DFT results

| Compound | Case | Method | Remark | Result |
|---|---|---|---|---|
| amorphous Al2O3 surface with an OH density of 7.2 nm⁻² | reaction W(CO)6 → W(CO)5* + CO at a full inhibitor layer of (dimethylamino)trimethylsilane (bound by SiMe3(NMe2) + H* → SiC3H9* + C2H7N; 2.7 per nm²), less one molecule per cell,, 1.11 nm² cell, gas at 10 Pa | transition-state theory on HSE06-D3(BJ)//r²SCAN+rVV10 | not checked against measurements; one patch of a glass that a learned potential made; the slab has a lower form; with estimated vibrations | Arrhenius Ea of the reaction from the adsorbed state at 250 °C 1.53 eV; log10 of the forward rate constant from the adsorbed state (s⁻¹) at 250 °C -3.5; log10(k_rev/s⁻¹) at 250 °C 1.9; log10[k_des(product) (s⁻¹)] at 250 °C 12.9; log10 of the reactive uptake coefficient at 250 °C -13.7 |
| amorphous SiO2 surface with an OH density of 4.1 nm⁻² | reaction O-H* + MoOCl4 → O-MoOCl3* + HCl at a full inhibitor layer of ethanol (bound by EtOH + OH* → C2H5O* + H2O; 3.4 per nm²), less one molecule per cell,, 1.45 nm² cell, gas at 10 Pa | transition-state theory on ωB97M-V//r²SCAN+rVV10 | not checked against measurements; an unconfirmed saddle; one patch of a glass that a learned potential made; the slab has a lower form; with estimated vibrations | Arrhenius Ea of the reaction from the adsorbed state at 400 °C 1.02 eV; log10 of the forward rate constant from the adsorbed state (s⁻¹) at 400 °C 5.6; log10(k_rev/s⁻¹) at 400 °C 9.2; log10 of the reactive uptake coefficient at 400 °C -4.7 |
| amorphous Si3N4 with 4.3 NH2 and 4.3 NH per 100 Å² of surface | reaction N-H* + Ru(tmm)(CO)3 → N-Ru(CO)3(tmm·H)* (Ru(tmm)(CO)3 = tricarbonyl(trimethylenemethane)ruthenium) at a full inhibitor layer of benzoic acid (bound by PhCOOH + NH2* → C7H5O2* + NH3; 4.3 per nm²), 1.16 nm² cell, gas at 10 Pa | transition-state theory on r²SCAN+rVV10 | not checked against measurements; from a constrained structure, not a true saddle; its edge-sharing tetrahedra may be unusually reactive; one patch of a glass that a learned potential made; the slab has a lower form; with estimated vibrations | Arrhenius Ea of the reaction from the adsorbed state at 250 °C 4.79 eV; log10(A / s⁻¹) for the reaction from the adsorbed state at 250 °C 13.2; log10 of the forward rate constant from the adsorbed state (s⁻¹) at 250 °C -33.0; log10 of the reactive uptake coefficient at 250 °C -46.9 |
| Ru (0001), bare | reaction MoO2Cl2 → MoO2Cl* + Cl* at a full inhibitor layer of butylphosphonic acid (bound by BuPO3H2 → PC4H10O3* + ½ H2; 5.7 per nm²), less one molecule per cell,, 1.57 nm² cell, gas at 10 Pa | transition-state theory on rev-vdW-DF2//r²SCAN+rVV10 | not checked against measurements; from a constrained structure, not a true saddle; the reference layer relaxed to a lower form; with estimated vibrations | Arrhenius Ea of the reaction from the adsorbed state at 400 °C 0.19 eV; log10 of the forward rate constant from the adsorbed state (s⁻¹) at 400 °C 11.8; log10(k_rev/s⁻¹) at 400 °C 13.1; log10(forward TOF / s⁻¹) at 400 °C, without the back reaction 4.2 |
| W (110), bare | reaction Hf(OiPr)4 → Hf(OiPr)3* + OiPr* (Hf(OiPr)4 = tetraisopropoxohafnium) at a full inhibitor layer of bis(dimethylamino)dimethylsilane (bound by SiMe2(NMe2)2 → SiC4H12N* + C2H6N*; 1.3 per nm²), less one molecule per cell,, 1.48 nm² cell, gas at 10 Pa | transition-state theory on rev-vdW-DF2//r²SCAN+rVV10 | not checked against measurements; with estimated vibrations | Arrhenius Ea of the reaction from the adsorbed state at 250 °C 0.44 eV; log10 of the forward rate constant from the adsorbed state (s⁻¹) at 250 °C 8.9; log10(k_rev/s⁻¹) at 250 °C 11.8; log10(forward TOF / s⁻¹) at 250 °C, without the back reaction 4.1 |
| TiN (100), bare | reaction Zr(NMe2)4 → C8H23N4Zr* + H* (by C-H scission, on the surface's metal atoms; Zr(NMe2)4 = tetrakis(dimethylamido)zirconium) at a full inhibitor layer of butanethiol (bound by BuSH → C4H9S* + ½ H2; 5.6 per nm²), 1.78 nm² cell, gas at 10 Pa | transition-state theory on rev-vdW-DF2//r²SCAN+rVV10 | not checked against measurements; from a constrained structure, not a true saddle; the inhibitors move aside, over an unknown barrier; the reference layer relaxed to a lower form; with estimated vibrations | Arrhenius Ea of the reaction from the adsorbed state at 250 °C 5.02 eV; log10 of the forward rate constant from the adsorbed state (s⁻¹) at 250 °C -40.9; log10 of the reactive uptake coefficient at 250 °C -56.3 |
| amorphous HfO2 bearing 6.7 fluorine atoms per square nanometer | reaction aniline → NHPh* + H* (by N-H scission), 1.19 nm² cell, gas at 10 Pa | transition-state theory on ωB97M-V//r²SCAN+rVV10 | r2SCAN+rVV10 missed its lab check on sticking probabilities; includes a rearrangement of the surface; one patch of a glass that a learned potential made; the slab has a lower form; with estimated vibrations | Arrhenius Ea of the reaction from the adsorbed state at 250 °C 1.30 eV; log10 of the forward rate constant from the adsorbed state (s⁻¹) at 250 °C 0.0; log10(forward TOF / s⁻¹) at 250 °C, without the back reaction -0.1 |